At the r²SCAN level, NiRhCu<sub>2</sub> (No. 99) shows a Ni 3d PDOS at E<sub>F</sub> (states/eV/Ni atom) of 0.83, a Rh 4d PDOS at E<sub>F</sub> (states/eV/Rh atom) of 0.80 and a Cu 3d PDOS at E<sub>F</sub> (states/eV/Cu atom) of 0.13.

According to r²SCAN, CoNi<sub>6</sub>Pt<sub>5</sub> (No. 71) has a Co 3d PDOS at E<sub>F</sub> (states/eV/Co atom) of 1.23, a Ni 3d PDOS at E<sub>F</sub> (states/eV/Ni atom) of 1.46 and a Pt 5d PDOS at E<sub>F</sub> (states/eV/Pt atom) of 0.60.

At the r²SCAN level, La<sub>2</sub>Pt<sub>3</sub>AlGe<sub>4</sub> (No. 115) shows a La 5d PDOS at E<sub>F</sub> (states/eV/La atom) of 0.43, a La 4f PDOS at E<sub>F</sub> (states/eV/La atom) of 0.092, a Pt 5d PDOS at E<sub>F</sub> (states/eV/Pt atom) of 0.20, an Al 3p PDOS at E<sub>F</sub> (states/eV/Al atom) of 0.13, a Ge 4s PDOS at E<sub>F</sub> (states/eV/Ge atom) of 0.052 and a Ge 4p PDOS at E<sub>F</sub> (states/eV/Ge atom) of 0.26.

According to r²SCAN, Zr<sub>3</sub>Rh<sub>2</sub> (No. 123) has a Zr 4d PDOS at E<sub>F</sub> (states/eV/Zr atom) of 0.77 and a Rh 4d PDOS at E<sub>F</sub> (states/eV/Rh atom) of 0.50.

At the r²SCAN level, BaRh2Ga9 (P6/mmm) shows a Ba 5d PDOS at E<sub>F</sub> (states/eV/Ba atom) of 0.18, a Rh 4d PDOS at E<sub>F</sub> (states/eV/Rh atom) of 0.13, a Ga 4s PDOS at E<sub>F</sub> (states/eV/Ga atom) of 0.021 and a Ga 4p PDOS at E<sub>F</sub> (states/eV/Ga atom) of 0.12.

At the r²SCAN level, Mn6AlP4 (P-6m2) shows a Mn 3d PDOS at E<sub>F</sub> (states/eV/Mn atom) of 0.61, an Al 3p PDOS at E<sub>F</sub> (states/eV/Al atom) of 0.097 and a P 3p PDOS at E<sub>F</sub> (states/eV/P atom) of 0.16.

According to r²SCAN, Mn2Pd8In (C2/m) has a Mn 3d PDOS at E<sub>F</sub> (states/eV/Mn atom) of 0.11, a Pd 4d PDOS at E<sub>F</sub> (states/eV/Pd atom) of 0.23, an In 5s PDOS at E<sub>F</sub> (states/eV/In atom) of 0.074 and an In 5p PDOS at E<sub>F</sub> (states/eV/In atom) of 0.32.

According to r²SCAN, Ti<sub>10</sub>Si<sub>3</sub>Sb<sub>3</sub> (No. 189) has a Ti 3d PDOS at E<sub>F</sub> (states/eV/Ti atom) of 1.09, a Si 3p PDOS at E<sub>F</sub> (states/eV/Si atom) of 0.069, a Sb 5s PDOS at E<sub>F</sub> (states/eV/Sb atom) of 0.008 and a Sb 5p PDOS at E<sub>F</sub> (states/eV/Sb atom) of 0.057.

According to r²SCAN, TiVSi<sub>2</sub>As<sub>2</sub> (No. 99) has a Ti 3d PDOS at E<sub>F</sub> (states/eV/Ti atom) of 0.69, a V 3d PDOS at E<sub>F</sub> (states/eV/V atom) of 0.90, a Si 3p PDOS at E<sub>F</sub> (states/eV/Si atom) of 0.11, an As 4s PDOS at E<sub>F</sub> (states/eV/As atom) of 0.015 and an As 4p PDOS at E<sub>F</sub> (states/eV/As atom) of 0.14.

According to r²SCAN, Sc<sub>3</sub>ZrB<sub>8</sub> (No. 191) has a Sc 3d PDOS at E<sub>F</sub> (states/eV/Sc atom) of 0.53, a Zr 4d PDOS at E<sub>F</sub> (states/eV/Zr atom) of 0.31 and a B 2p PDOS at E<sub>F</sub> (states/eV/B atom) of 0.10.

According to r²SCAN, Lu2Ir3Si5 (Ibam) has a Lu 5d PDOS at E<sub>F</sub> (states/eV/Lu atom) of 0.37, a Lu 4f PDOS at E<sub>F</sub> (states/eV/Lu atom) of 0.002, an Ir 5d PDOS at E<sub>F</sub> (states/eV/Ir atom) of 0.27 and a Si 3p PDOS at E<sub>F</sub> (states/eV/Si atom) of 0.21.

According to r²SCAN, RhNb<sub>3</sub>Te<sub>6</sub> (No. 182) has a Rh 4d PDOS at E<sub>F</sub> (states/eV/Rh atom) of 1.24, a Nb 4d PDOS at E<sub>F</sub> (states/eV/Nb atom) of 1.18, a Te 5s PDOS at E<sub>F</sub> (states/eV/Te atom) of 0.043 and a Te 5p PDOS at E<sub>F</sub> (states/eV/Te atom) of 0.26.

According to r²SCAN, Au2AgIn (Pmmn) has an Au 5d PDOS at E<sub>F</sub> (states/eV/Au atom) of 0.080, an Ag 4d PDOS at E<sub>F</sub> (states/eV/Ag atom) of 0.053, an In 5s PDOS at E<sub>F</sub> (states/eV/In atom) of 0.15 and an In 5p PDOS at E<sub>F</sub> (states/eV/In atom) of 0.41.

According to r²SCAN, Co<sub>4</sub>Ni<sub>2</sub>Pd<sub>3</sub> (No. 12) has a Co 3d PDOS at E<sub>F</sub> (states/eV/Co atom) of 0.72, a Ni 3d PDOS at E<sub>F</sub> (states/eV/Ni atom) of 0.80 and a Pd 4d PDOS at E<sub>F</sub> (states/eV/Pd atom) of 0.36.

At the r²SCAN level, Fe<sub>2</sub>CoZn (No. 123) shows a Fe 3d PDOS at E<sub>F</sub> (states/eV/Fe atom) of 0.46, a Co 3d PDOS at E<sub>F</sub> (states/eV/Co atom) of 0.38 and a Zn 3d PDOS at E<sub>F</sub> (states/eV/Zn atom) of 0.010.

At the r²SCAN level, CrRh5Zn4 (P4/mmm) shows a Cr 3d PDOS at E<sub>F</sub> (states/eV/Cr atom) of 0.73, a Rh 4d PDOS at E<sub>F</sub> (states/eV/Rh atom) of 0.69 and a Zn 3d PDOS at E<sub>F</sub> (states/eV/Zn atom) of 0.019.

At the r²SCAN level, La2FeCoGe2C (Cm) shows a La 5d PDOS at E<sub>F</sub> (states/eV/La atom) of 0.33, a La 4f PDOS at E<sub>F</sub> (states/eV/La atom) of 0.052, a Fe 3d PDOS at E<sub>F</sub> (states/eV/Fe atom) of 0.45, a Co 3d PDOS at E<sub>F</sub> (states/eV/Co atom) of 0.45, a Ge 4s PDOS at E<sub>F</sub> (states/eV/Ge atom) of 0.014 and a Ge 4p PDOS at E<sub>F</sub> (states/eV/Ge atom) of 0.19.

At the r²SCAN level, Sc<sub>2</sub>FeGa (No. 123) shows a Sc 3d PDOS at E<sub>F</sub> (states/eV/Sc atom) of 0.51, a Fe 3d PDOS at E<sub>F</sub> (states/eV/Fe atom) of 1.37, a Ga 4s PDOS at E<sub>F</sub> (states/eV/Ga atom) of 0.023 and a Ga 4p PDOS at E<sub>F</sub> (states/eV/Ga atom) of 0.27.

At the r²SCAN level, ZrVFe (No. 38) shows a Zr 4d PDOS at E<sub>F</sub> (states/eV/Zr atom) of 0.56, a V 3d PDOS at E<sub>F</sub> (states/eV/V atom) of 0.73 and a Fe 3d PDOS at E<sub>F</sub> (states/eV/Fe atom) of 0.34.

At the r²SCAN level, orthorhombic Ti2AgN (#63) shows a Ti 3d PDOS at E<sub>F</sub> (states/eV/Ti atom) of 0.70, an Ag 4d PDOS at E<sub>F</sub> (states/eV/Ag atom) of 0.061 and a N 2p PDOS at E<sub>F</sub> (states/eV/N atom) of 0.040.

According to r²SCAN, Mg<sub>2</sub>Pt<sub>2</sub>Ge (No. 15) has a Pt 5d PDOS at E<sub>F</sub> (states/eV/Pt atom) of 0.22, a Ge 4s PDOS at E<sub>F</sub> (states/eV/Ge atom) of 0.064 and a Ge 4p PDOS at E<sub>F</sub> (states/eV/Ge atom) of 0.52.

At the r²SCAN level, orthorhombic Nb3AuN (#63) shows a Nb 4d PDOS at E<sub>F</sub> (states/eV/Nb atom) of 0.86, an Au 5d PDOS at E<sub>F</sub> (states/eV/Au atom) of 0.15 and a N 2p PDOS at E<sub>F</sub> (states/eV/N atom) of 0.055.

According to r²SCAN, Y2NiPt4Al3 (P-4m2) has an Y 4d PDOS at E<sub>F</sub> (states/eV/Y atom) of 0.64, a Ni 3d PDOS at E<sub>F</sub> (states/eV/Ni atom) of 0.90, a Pt 5d PDOS at E<sub>F</sub> (states/eV/Pt atom) of 0.20 and an Al 3p PDOS at E<sub>F</sub> (states/eV/Al atom) of 0.39.

According to r²SCAN, YPt<sub>2</sub>Cu (No. 123) has an Y 4d PDOS at E<sub>F</sub> (states/eV/Y atom) of 0.11, a Pt 5d PDOS at E<sub>F</sub> (states/eV/Pt atom) of 0.058 and a Cu 3d PDOS at E<sub>F</sub> (states/eV/Cu atom) of 0.068.